{"formula": "trigonal dititanium nitride", "sg": "P-3m1", "case": "neutral Ti self-interstitial, N-rich case, periodic cell with 27 atoms", "xc": "HSE06 hybrid DFT", "remark": "doubtful: it includes the strain energy of another functional's geometry", "ΔEf [eV]": 7.1}
{"formula": "rhombohedral Y8SnSb3Te4", "sg": "R-3m", "case": "Lu on the Y site (next to 2 Sb, 1 Sn and 3 Te), with 6.25% lutetium", "xc": "r2SCAN meta-GGA", "lattice parameter a [Å]": 8.755, "c-axis length [Å]": 21.49, "doped-site bond distance d_avg, averaged over the 6 nearest neighbours [Å]": 3.063, "per-atom volume change ΔV/V0 [%]": -0.379}
{"formula": "orthorhombic Mg5PdZn2", "sg": "Fmmm", "case": "Co on the Pd site, 1 of 8 replaced", "xc": "r2SCAN meta-GGA", "remark": "doubtful", "total spin moment per cell [μB]": 1.919, "maximum local spin moment [μB]": 1.944}
{"formula": "monoclinic Zr3TiCo2Ni2Ge4", "sg": "Pm", "xc": "GGA-PBEsol", "mean atomic volume [A^3/atom]": 15}
{"formula": "orthorhombic InGaAs2", "sg": "Pmc21", "case": "neutral Ga vacancy, supercell size: 32 atoms", "xc": "r2SCAN meta-GGA", "average outward displacement of the defect's nearest neighbors [Å]": -0.219, "maximum host-atom displacement [Å]": 0.289}
{"formula": "tetragonal Nb2MnRu3", "sg": "P4/mmm", "xc": "GGA-PBEsol", "calculated band gap [eV]": 0.0}
{"formula": "hexagonal Pt3In2", "sg": "P63/mmc", "xc": "r2SCAN+D3(BJ)-ATM", "remark": "doubtful", "average DOS within approximately ±0.4 eV of the Fermi level [states/eV per atom]": 0.207}
{"formula": "monoclinic SrMg4In8", "sg": "C2/m", "case": "neutral In-on-Mg antisite, supercell size: 26 atoms, reference: pure elements", "xc": "r2SCAN+rVV10", "ΔEf [eV]": 0.4}
{"formula": "monoclinic Sc4NS", "sg": "C2/m", "case": "(0 1 0) slab, film thickness 10.0 Å", "xc": "DFT-LDA", "remark": "doubtful: it includes the strain energy of another functional's geometry", "surface energy per unit area [J/m^2]": 1.7}
{"formula": "orthorhombic MgW2O6", "sg": "Pmn21", "case": "S on the O site (site 1 of 4), 1 of 24 replaced", "xc": "r2SCAN meta-GGA", "average DOS within approximately ±0.4 eV of the Fermi level [states/eV per atom]": 0.328}
{"formula": "CaZnGa3", "sg": "I4mm", "xc": "GGA-PBEsol", "lowest optical phonon frequency at Γ (imaginary shown as negative) [cm-1]": 74.37}
{"formula": "tetragonal Ti4Rh3Co", "sg": "P4/mmm", "xc": "r2SCAN meta-GGA", "average DOS within approximately ±0.4 eV of the Fermi level [states/eV per atom]": 0.947, "maximum local spin moment [μB]": 1.465}
{"formula": "barium", "case": "(0001) thin film, ~14 Å thick, outermost Ba replaced by Eu", "xc": "HSE06 hybrid DFT", "net magnetization [Bohr magnetons per atom]": 3.8}
{"formula": "Mg3MoN4", "sg": "C2/m", "case": "(100) surface, 9.0 Å film", "xc": "HSE06 hybrid DFT", "mean NN distance [Å]": 1.942, "film thickness t from the outermost nuclear positions [Å]": 6.937, "minimum nearest-neighbour distance [Å]": 1.838}
{"formula": "Zn7Ga3", "sg": "P-1", "case": "neutral Zn vacancy (site 2 of 4), 30-atom cell, Zn-rich", "xc": "HSE06 hybrid DFT", "remark": "doubtful: it includes the strain energy of another functional's geometry", "ΔEf [eV]": 0.1}
{"formula": "rhombohedral Sc3Zr2N4", "sg": "R-3m", "case": "(10-11) slab, film thickness 11.0 Å", "xc": "DFT-LDA", "remark": "doubtful: it includes the strain energy of another functional's geometry", "surface energy per unit area [J/m^2]": 3.0}
{"formula": "tetragonal La2MnPt9", "sg": "P4/mmm", "case": "neutral Pt vacancy (site 3 of 4), supercell size: 24 atoms, reference: pure elements", "xc": "TM", "remark": "doubtful: it includes the strain energy of another functional's geometry", "ΔEf [eV]": 1.4}
{"formula": "Ba2Ta5O9", "sg": "P4/mmm", "case": "neutral O vacancy (site 1 of 4), 32-atom cell", "xc": "r2SCAN meta-GGA", "average outward displacement of the defect's nearest neighbors [Å]": 0.004, "maximum host-atom displacement [Å]": 0.015}
{"formula": "3R beta-CuCNS", "case": "Ni on the Cu site, 1 of 8 replaced", "xc": "PBEsol+DMFT", "highest long-lived on-site d-electron moment in the paramagnetic (PM) phase [μB]": 0.908, "largest instantaneous d-electron local moment [μB]": 1.057}
{"formula": "boron monoselenide", "case": "C on the B site in a sheet, 1 of 32 replaced", "xc": "r2SCAN meta-GGA", "remark": "doubtful: the moment doesn't fit the electron count, so bands are partly filled on this k-mesh", "total spin moment per cell [μB]": 0.500, "maximum local spin moment [μB]": 0.095}
{"formula": "Sr2PbO4-type cadmium stannate", "case": "Sc on the Sn site, 1 of 4 replaced", "xc": "r2SCAN+D3(BJ)", "total spin moment per cell [μB]": 1, "maximum local spin moment [μB]": 0.138}
{"formula": "Sn3Ge2", "sg": "C2", "case": "neutral Sn vacancy (site 6 of 6), 30-atom cell", "xc": "HSE06 hybrid DFT", "average DOS within approximately ±0.4 eV of the Fermi level [states/eV per atom]": 0.224}
{"formula": "LiTaCoAl", "sg": "F-43m", "case": "(110) surface, 4.2 Å film", "xc": "r2SCAN meta-GGA", "calculated band gap [eV]": 0.0}
{"formula": "MoCoSi", "sg": "F-43m", "case": "(110) surface, 9.7 Å film", "xc": "DFT-LDA", "average DOS within approximately ±0.2 eV of the Fermi level [states/eV per atom]": 0.738, "maximum local spin moment [μB]": 0.003}